Simulation summary

According to rev-vdW-DF2, SiH3 adsorbed on Ni-terminated δ-Ni2Si(100) (axes b < a < c) precovered with 5.7 Cl per nm² (1.05 nm² cell) has an adsorbate net charge from Bader charge analysis of 0.23 e, a work-function difference between the surface with and without the adsorbate of -0.25 eV and a highest adsorbate normal-mode frequency (harmonic approximation) of 2177 cm^-1. At the RPBE level, an interfacial O vacancy in the GeO2/Ge(001) model 2 (1.5 Å into the Ge from interface 1, total charge 0, reaction: Ge-Ge + H2O → Ge-OH + H-Ge) (remark: one path at one site in one model; the products have a lower arrangement; not checked against measurements) shows a barrier height for the reverse reaction of 0.55 eV and a total-energy change from initial to final state of 1.64 eV. According to HSE06 hybrid DFT, a complex of a Na substitutional on Mg and a missing O atom in B1 MgO (q = 0, S = 1/2, near-C4v symmetry) has a net unpaired spin on all magnesium atoms combined of 0.67 electrons, a net unpaired spin on all sodium atoms combined of 0.11 electrons and a net unpaired spin on all oxygen atoms combined of 0.23 electrons. According to RPBE ΔSCF on r2SCAN+rVV10 geometries, a C atom (bonded to H, 2 C and Ru; one of 6 alike) of intact adsorbed (benzene)(1,3-cyclohexadiene)ruthenium on O-covered Mo(110) (0.50 ML, threefold sites, 2×1) (at a coverage of 0.89/nm²) (remark: not checked against measurements; partly dissociated, with a bond stretched by over 18%; at best metastable, as a reacted form is lower) has a core-level C 1s binding-energy shift (relative to C bonded to H, 2 C and Ru in gaseous Ru(C6H6)(chd), a weighted mean over 10 such atoms, after adding the adsorbate-free surface's work function) of -0.49 eV. At the DFT (PBEsol) level, the band of the antisymmetric deformation of CH3 bonded to Si (6 modes per cell) at the reacting site after the step O-H* + SiMe3(NMe2) → O-SiMe3* + HNMe2 on a-InGaZnO4 with 6.9 surface OH sites per nm² (1.2 nm² surface cell) (remark: not checked against measurements; one small patch, and a learned potential made the glass; the product may have lower forms; rough, from few k-points) shows an infrared intensity per cell, sum of the two in-plane polarizations of 31 km/mol. According to r2SCAN+rVV10, the etch step (*Ge)(*GeH)GeF2 + H2O(g) → (*GeH)GeF2(OH) + *GeH (H2O breaking the Ge-Ge back bond; once the site has reacted with 1 HF) on Ge(110):H (1 H per top Ge) (cell area 1.36 nm²) has a Δμ_z per cell (surface with adsorbed products − initial surface, z pointing out of the surface) of -0.22 e Å. At the HSE06//r2SCAN+rVV10 level, initially bare α-MoO3(010), after replacing 7.0 O per nm² by S (1.29 nm² supercell) (remark: the slab may be too thin) shows a shift of the vacuum level from the unmodified surface, relative to the potential deep in the slab of -1.09 eV. At the r2SCAN+rVV10 level, a shorted metal-ferroelectric-metal structure of Pca2_1 Hf0.5Zr0.5O2(111) with Ru(0001) as top and bottom electrodes (6 cation planes thick, ordered alloy, hcp Ru strained to fit the film, abrupt single-domain model, polarization relative to cubic fluorite, Nb replacing the metal in the top electrode's first plane, P pointing away from the top interface) (remark: the same calculation in HSE06 missed its lab check) shows a Schottky barrier for electrons Φ_Bn (P away from the contact) of 0.97 eV, an E_C − E_F at the interface that the polarisation points towards of 2.01 eV, a hole barrier Φ_h at the interface with negative bound polarization charge of 3.63 eV and a p-type SBH (polarization into the interface) of 2.59 eV. According to RPBE at r2SCAN's lattice, a complex of a C substitutional on N and a missing N atom in cubic BN (Cs geometry, charge q = 0) has an average C–B bond length over 3 bonds to the defect C of 1.539 angstrom. At the transition-state theory on r2SCAN+rVV10 level, the ligand transfer O* + POCl3 → O-POCl2* + Cl*, which hands Cl to a top Zn atom (originally bonded to 3 O) on clean w-ZnO(10-10) (1.34 nm² supercell) (remark: not checked against measurements) shows a common logarithm of the elementary-step rate constant in s⁻¹ at 150 °C, referenced to the adsorbed state of 9.6, a common logarithm of the elementary-step rate constant in s⁻¹ at 250 °C, referenced to the adsorbed state of 10.0 and a common logarithm of the elementary-step rate constant in s⁻¹ at 350 °C, referenced to the adsorbed state of 10.3. At the PBEsol on r2SCAN+rVV10 geometries level, a free-standing wurtzite (P6_3mc) GaN(0001) slab with 7 cation layers (2×2 cell (35 Å²), OH⁻ on the +P face and H⁺ on the −P face, 3 each, 1 Sc-for-Ga substitution(s) in the outermost cation layer at the −P surface) (remark: not checked against measurements) shows a solution energy (taking up rock-salt ScN and giving off wurtzite GaN) of 1.272 eV per Sc. At the rev-vdW-DF2 level, the reaction NiCp(NO)* → Ni(Cp)* + NO* on Ni/Si-terminated NiSi(111) precovered with 2.6 N(CH3)2 per nm² (1.16 nm² cell) (remark: this method missed its lab check on clean surfaces' barriers; the layer rearranges into a higher form than its reference, and a lower one may exist; an adsorbed state may be short-lived) shows an E_TS − E_IS, with the adsorbed reactant as initial state of 0.70 eV. According to transition-state theory with Eckart tunneling on PBE0-D3(BJ)//ωB97X-D3(BJ), the gas-phase protolysis MoCl2I3 + HI → MoClI4 + HCl (remark: the same calculation in ωB97M-V missed its lab check on rates) has a log10 k_HPL at 100 °C (k in cm³/molecule/s) of -17.1, a log10 k_HPL at 200 °C (k in cm³/molecule/s) of -16.5, a log10 k_HPL at 300 °C (k in cm³/molecule/s) of -16.1 and a log10 k_HPL at 400 °C (k in cm³/molecule/s) of -15.8. According to DFT (PBEsol), the band of the antisymmetric deformation of CH3 bonded to C (4 modes per cell) at the reacting site after the step O-HfCl3* + iPrOH → O-HfCl2(OiPr)* + HCl (earlier: HfCl4 binds at O-H and loses Cl as HCl) on α-cristobalite SiO2(101) with a single-silanol density of 4.9 nm⁻² (1.6 nm² surface cell) (remark: not checked against measurements; another conformer than in r2SCAN+rVV10; the product may have lower forms) has a surface-normal component of the infrared intensity per cell of 8.6 km/mol. According to BEEF-vdW on rescaled rev-vdW-DF2 geometries, tetragonal MoSi2(110) (Mo/Si-terminated) with O in a subsurface interstitial site (least tightly bound of 3 adsorbed O per cell (5.6 per nm²), incorporated at its most favorable site 2.15 to 4.3 Å into the slab, with the others kept on the surface) (remark: the same calculation in rev-vdW-DF2 missed its lab check on pure metals) has an energy relative to adsorbed O of 3.88 eV. According to r2SCAN+rVV10, Nb_5 cluster on β-Si3N4(10-10) with 4.5 NH2 and 4.5 NH groups per nm² (most stable three-dimensional or standing geometry) has a shortest intracluster Nb–Nb distance of 2.38 angstrom, a nearest-neighbor distance to a surface H atom of 2.07 angstrom, a cluster net charge from Bader analysis of 0.52 e, a m_s of the cluster (Hirshfeld, net) of 0.9 μB and a cluster adhesion energy referenced to the unrelaxed gas-phase cluster in its supported shape (positive means bound) of 4.04 eV. According to HISS, a complex of a C-on-Si antisite defect and a F substitutional on C in 4H-SiC in P63mc (Si_h–C_k site pair, total magnetization 1 μ_B (q = +2) and 0 μ_B (q = +1)) (remark: may be a broken-symmetry spin state; this method missed its lab check) has an E(+2/+1) - E_VBM of 2.16 eV and an E_CBM - E(+2/+1) of 1.52 eV. According to rev-vdW-DF2, the surface reaction TiCl4(ads) + Si(ads) → TiCl3(ads) + SiCl(ads) on Si/Ti-terminated Ti5Si3(0001) (remark: this method missed its lab check; the program warned about an electronic state; only an estimate, as no saddle converged) has a barrier height from the separately adsorbed reactants of 0.60 eV. According to PBE0-D3(BJ)/SMD//B3LYP-D4, Si–N bond cleavage in SiF3-NHSi(CH3)3 (a cluster model of SiCN) by HF together with H3O⁺ in aqueous solution (associative mechanism, not the lowest pathway located, 3 additional explicit waters, preformed etchant complex at 1 mol/L) (remark: this method missed its lab check; rough, as a constrained structure stands in for a saddle; ωB97M-V's Si-N barriers are far below those from measured etch rates) has an activation free energy at 25 °C (largest rise from the reactants or any earlier minimum) of 80.1 kJ mol⁻¹. At the PBEsol on HSE06 geometries level, substitutional Rh in diamond (C) (charge 0, spin 1/2, about C3v symmetry, nucleus: C with 4 C at 1.52 to 1.55 Å, 2.26 Å from the atom with the most spin, mean of 3 alike) shows an isotropic HFCC for ¹³C of 38.4 MHz, an axial component b of the carbon-13 hyperfine tensor (A∥ = a + 2b) of 2.99 MHz and a Voronoi atomic spin population ρ of 0.029 electrons. According to r2SCAN meta-GGA, an O atom (bonded to 3 Ga; 3.05 Å from the defect) at an O vacancy (charge 0; the missing O was bonded to 2 Ga and 1 Zn; nearest metals Ga at 1.6 Å, Zn at 1.7 Å, Ga at 2.8 Å, Zn at 3.0 Å and Ga at 3.2 Å) in amorphous gallium zinc oxide with an atomic Ga:Zn ratio of 1:1 (remark: not checked against measurements; a learned potential made the glass; with the core hole its sign may differ) has an initial-state O 1s core-level binding energy shift relative to the O average in the defect-free film of 0.25 eV and an O 1s binding energy shift in the initial-state approximation, relative to the same atom without the defect of -0.25 eV. According to DFT (PBEsol), trigonal Pd2Al3 in P-3m1 (Ni2Al3-type (D5₁₃), relaxed shear on (0001) along [-12-10]) (remark: the same calculation in r2SCAN missed its lab check; the indices depend on the axes' setting, which may be turned 180° about c from the usual one) has an ideal shear strength (first maximum of the true stress) of 9.45 GPa. At the LAK on r2SCAN geometries level, hexagonal SiC (4H, P6₃mc) with 1.3×10²¹ V atoms/cm³ occupying 2.78% of the C positions (ordered neutral dopants, h site next to 4 Si, undoped-host r2SCAN lattice, site symmetry Cs, no SOC) (remark: not checked against measurements; another form is close in energy, and other methods may prefer it) shows a calculated centroid of the third-lowest majority-spin gap impurity band relative to E_VBM of 1.58 eV, a calculated bottom of the third-lowest majority-spin impurity band in the gap (above the valence band edge) of 1.32 eV, a calculated top of the third-lowest majority-spin impurity band in the gap (above the valence band edge) of 1.72 eV, an occupancy of the third-lowest majority-spin impurity band within the band gap of 100 %, a share on V of the third-lowest majority-spin impurity band in the gap of 69 % and a share on V's neighbors of the third-lowest majority-spin impurity band in the gap of 9 %. According to LAK on r2SCAN geometries, a Zn atom (bonded to 4 O; 3.79 Å from the defect) (the higher in coupling of 2 such) at an O vacancy with one H 3.4 Å away (charge -1; as H on metal; the missing O was bonded to 4 Zn; the metals nearest to the vacant site are In at 1.8 Å, Zn at 1.9 Å, Zn at 1.9 Å, Zn at 2.7 Å and Zn at 3.1 Å) in amorphous indium zinc oxide with an atomic In:Zn ratio of 1:3 (remark: such values missed their lab check; a learned potential made the glass; it may ionize in a larger cell; metals trap two of the electrons, and in HSE06 such forms are almost never as stable as charge +1) has a ⁶⁷Zn quadrupolar coupling constant C_Q of -13.2 MHz. According to r2SCAN on HSE06 geometries, Nb on Zr's site next to Y on Zr's site in monoclinic ZrO2 in P21/c (charge +1, spin 1/2, about C1 symmetry, nucleus: O with 3 Zr at 2.03 to 2.17 Å, 2.77 Å from the atom with the most spin) has a ¹⁷O nuclear quadrupole coupling e²Qq/h of -1.48 MHz and a Voronoi atomic spin population ρ of 0.075 electrons. At the transition-state theory with Eckart tunneling on r2SCAN-D4//ωB97X-D3(BJ) level, the gas-phase conversion of Mo(CH2CHCH2)4 to Mo(CH2CHCH2)3I via protonolysis by HI with release of CH3CHCH2 (remark: the same calculation in ωB97M-V missed its lab check on rates) shows a log10 k_HPL at 100 °C (k in cm³/molecule/s) of -16.7, a log10 k_HPL at 200 °C (k in cm³/molecule/s) of -15.9, a log10 k_HPL at 300 °C (k in cm³/molecule/s) of -15.4 and a log10 k_HPL at 400 °C (k in cm³/molecule/s) of -15.0. At the rev-vdW-DF2 level, an ordered monolayer of the carboxylic acid C9H18O2 (R-COOH → RCOO* + ½ H2, R = octyl) on unmodified titanium (0001) (packing density 3.85 molecules/nm², 2 per supercell) (remark: this kind of calculation missed its lab check; r2SCAN+rVV10's magnetism here may be an artefact; a carboxylate has bent over, and binds through its carbon too; without spin, though the layer may be magnetic) shows a coating thickness t (highest atom of the surface before coating to highest atom of the monolayer, H ignored) of 9.1 angstrom. According to PBE0-D3(BJ)//ωB97X-D3(BJ), the gas-phase ion-pair formation e⁻ + IrCp(vtms) → Ir(vtms)⁺ (rearranged) + Cp⁻ + e⁻ (vtms: vinyltrimethylsilane) (remark: not checked against measurements) has a thermochemical threshold at 0 K of 8.37 eV. At the ωB97M-V/C-PCM//B3LYP-D4 level, the aqueous cleavage of the Ga-N bond of GaCl2(H2O)-NHGa(OH)2(H2O) (a cluster model of GaN) by H2O2 (keeping its O-O bond) (3 further explicit waters, etchant at 1 mol/L, a path on which the metal first binds the new group) (remark: this method missed its lab check; the metal has fewer neighbors than in many solids, so may react far more easily than its film; the metal may hold too few waters; ωB97M-V's barriers on metals are below measured ones; forms with a further bridge, which can be much lower, were left out) shows an activation free energy at 25 °C (largest rise from the reactants or any earlier minimum) of 67.5 kJ mol⁻¹ and a log10 of the pseudo-first-order Eyring rate constant per bond in s⁻¹ at 25 °C and 1 mol/L etchant of 1.0. According to HSE06 on r2SCAN geometries, an H atom (neighbours Ga at 1.67 Å (which has 4 O), Zn at 1.69 Å (3 O); nearest O at 2.32 and 2.42 Å) at interstitial H (charge -1; as H on metal; nearest metals Ga at 1.7 Å, Zn at 1.7 Å, Ga at 2.4 Å, In at 2.9 Å and In at 2.9 Å) in In-Ga-Zn oxide (amorphous, 3:2:1 metal atomic ratio) (remark: such values missed their lab check, which had only other elements; a learned potential made the glass; usually not the lowest form at this charge) has a ²H NMR quadrupolar coupling parameter C_Q of 0.057 MHz and an EFG asymmetry parameter η of 0.76. At the RPBE//rev-vdW-DF2 level, an adsorbed Cl atom on the Si-terminated Mo3Si(110) surface precovered with 17.7 F atoms/nm² (supercell area of 1.35 nm²) (remark: the same calculation in rev-vdW-DF2 missed its lab check on clean surfaces; the surface itself rearranges; the layer rearranges into a higher form than its reference, and a lower one may exist) shows an adsorption energy E_ads (negative = bound) of -1.66 eV and a change in adsorption energy relative to the clean surface (positive = weaker binding) of 1.21 eV. According to HSE06 on r2SCAN+rVV10 geometries, wurtzite ZnO alloyed with Mn at 4.17% of the cation sites (cell and ions relaxed to zero stress, single Zn46Mn2O48 SQS cell) (remark: this method missed its lab check) has a calculated bandgap energy (counting any defect levels) of 1.85 eV.